Calculations on PbZr$_3$Sr$_4$O$_{12}$ in Im$\bar{3}$m with r2SCAN (remark: without LO-TO splitting) yield a top zone-centre optical mode of 817 cm-1.

With HSE06, we obtain for Sr6S5Se in C2/m (+0.75% biaxial strain in the (001) plane) (remark: without LO-TO splitting) a top zone-centre optical mode of 236 cm-1.

With MEAM (force field), we obtain for Ti3Pt4 in I4/mmm (remark: without LO-TO splitting) a top zone-centre optical mode of 318 cm-1.

Calculations on CuPd$_2$Sc in I4/mmm with HSE06 (remark: without LO-TO splitting) yield a top zone-centre optical mode of 222 cm-1.

With r2SCAN, we obtain for Nb$_2$FePb$_3$O$_9$ in P$\bar{3}$m1 (remark: without LO-TO splitting) a top zone-centre optical mode of 761 cm-1.

With PBEsol, we obtain for Mn$_4$TiSc in F$\bar{4}$3m (remark: without LO-TO splitting) a top zone-centre optical mode of 370 cm-1.

With PBEsol, we obtain for W$_2$TaS$_4$ in C2/m (in the unit cell of VW$_2$S$_4$) (remark: without LO-TO splitting) a top zone-centre optical mode of 446 cm-1.

Calculations on SnCuZr in P6$_3$mc (+1.5% (0001) biaxial strain) with HSE06 (remark: without LO-TO splitting) yield a top zone-centre optical mode of 201 cm-1.